Simulation summary

r2SCAN run on Ti3W5 in C2/m, neutral W-on-Ti antisite (next to 8 Ti and 6 W), 24-atom cell, W-rich finished: defect formation enthalpy ΔH_f = -0.3 eV